Calculated properties

orthorhombic Sc2Pt5Zn in #55, (100)-oriented surface, 8.3 Å thick film; WC; electronic DOS in a window of about ±0.2 eV centered on the Fermi energy 0.363 states/eV per atom
tetragonal Zr2MoCu in #123, (110)-oriented surface, 4.7 Å thick film; DFT-PBEsol; electronic DOS in a window of about ±0.2 eV centered on the Fermi energy 0.843 states/eV per atom
monoclinic AgZn4 in #12; DFT-r2SCAN; electronic DOS in a window of about ±0.2 eV centered on the Fermi energy 0.245 states/eV per atom
tetragonal LaAu2GaSi in #129, (100)-oriented surface, 8.7 Å thick film; DFT-r2SCAN; electronic DOS in a window of about ±0.2 eV centered on the Fermi energy 0.544 states/eV per atom
monoclinic MgAu3Zn4 in #12, (010)-oriented surface, 3.6 Å thick film; DFT-r2SCAN (remark: doubtful); electronic DOS in a window of about ±0.2 eV centered on the Fermi energy 0.332 states/eV per atom
monoclinic Ba4Ag2N in #11, (010)-oriented surface, 7.7 Å thick film; DFT-r2SCAN (remark: doubtful: the cells may differ in a second way, such as a distortion that only some of them made, so their differences needn't come from the stated change); electronic DOS in a window of about ±0.2 eV centered on the Fermi energy 0.727 states/eV per atom
monoclinic TaSn2SSe5 in #8, 2D form, 1-layer-thick film; BEEF-vdW; electronic DOS in a window of about ±0.2 eV centered on the Fermi energy 0.188 states/eV per atom
tetragonal CaLaYAg in #99, (110)-oriented surface, 10.2 Å thick film; DFT-r2SCAN; electronic DOS in a window of about ±0.2 eV centered on the Fermi energy 1.074 states/eV per atom
monoclinic In6Ga2Bi in #12, (010)-oriented surface, 7.0 Å thick film; DFT-PBEsol; electronic DOS in a window of about ±0.2 eV centered on the Fermi energy 0.468 states/eV per atom
Mg5In in R32, (10-10) surface, 4.7 Å film; DFT-HSE06; electronic DOS in a window of about ±0.2 eV centered on the Fermi energy 0.476 states/eV per atom
monoclinic Y2Cu2Ga in #15, (010)-oriented surface, 5.4 Å thick film; DFT-HSE06; electronic DOS in a window of about ±0.2 eV centered on the Fermi energy 0.666 states/eV per atom
VIr8, (110)-oriented film, around 11 Å thick, {100} surface in the parent cubic setting, substitutional Cu on the outermost Ir sites; SOGGA (remark: doubtful); electronic DOS in a window of about ±0.2 eV centered on the Fermi energy 0.848 states/eV per atom
TaTe2Br2 in C2/m, (010) surface, 12.5 Å film; DFT-HSE06; electronic DOS in a window of about ±0.2 eV centered on the Fermi energy 0.292 states/eV per atom
BaMg2Au in Cmcm, (001) surface, 4.2 Å film; DFT-r2SCAN; electronic DOS in a window of about ±0.2 eV centered on the Fermi energy 0.890 states/eV per atom
Sr5Ga2 in C2/c, (001) surface, 8.1 Å film; DFT (LDA); electronic DOS in a window of about ±0.2 eV centered on the Fermi energy 1.176 states/eV per atom
tetragonal BaTiRhP2 in #119; DFT-HSE06; electronic DOS in a window of about ±0.2 eV centered on the Fermi energy 0.278 states/eV per atom
orthorhombic Hf2IrPd in #63, (010)-oriented surface, 9.6 Å thick film; DFT-PBEsol; electronic DOS in a window of about ±0.2 eV centered on the Fermi energy 0.936 states/eV per atom
Y2Sc2Ge2N in I4/mmm; DFT (LDA); electronic DOS in a window of about ±0.2 eV centered on the Fermi energy 0.821 states/eV per atom
orthorhombic Pb2CdSe2Te in #71; r2SCAN+rVV10+SOC; electronic DOS in a window of about ±0.2 eV centered on the Fermi energy 0.026 states/eV per atom
orthorhombic Ta2Pd in #69, (010)-oriented surface, 12.8 Å thick film; HSE12; electronic DOS in a window of about ±0.2 eV centered on the Fermi energy 0.621 states/eV per atom
rhombohedral Ag2CuAl2 in #166; DFT (LDA); electronic DOS in a window of about ±0.2 eV centered on the Fermi energy 0.304 states/eV per atom
Ag5SF4 in I4/m; OFR2; electronic DOS in a window of about ±0.2 eV centered on the Fermi energy 0.468 states/eV per atom
orthorhombic Nb2Pd in #69, (100)-oriented surface, 5.4 Å thick film; HISS+SOC; electronic DOS in a window of about ±0.2 eV centered on the Fermi energy 0.501 states/eV per atom
Au2In in I4/mcm, (101) surface, 13.6 Å film; DFT-r2SCAN (remark: doubtful); electronic DOS in a window of about ±0.2 eV centered on the Fermi energy 0.308 states/eV per atom